{"formula": "Ca2Pt6Si3", "sg": "P31m, no. 157", "case": "neutral platinum vacancy (10-fold site), 33-atom host supercell", "xc": "PBEsol", "DOS near E_F (about ±0.4 eV) [states/eV per atom]": 0.405}
{"formula": "Ti3Pt5", "sg": "P4/mmm, no. 123", "case": "neutral platinum vacancy (next to 5 Pt and 5 Ti), 32-atom host supercell", "xc": "TM", "DOS near E_F (about ±0.4 eV) [states/eV per atom]": 0.625}
{"formula": "IrIn3", "sg": "Cmcm", "case": "neutral Ir vacancy, 24-atom cell", "xc": "HSE06", "DOS near E_F (about ±0.4 eV) [states/eV per atom]": 0.284}
{"formula": "Sc3PdGe3", "sg": "C2/m, no. 12", "xc": "optPBE-vdW", "DOS near E_F (about ±0.4 eV) [states/eV per atom]": 0.507}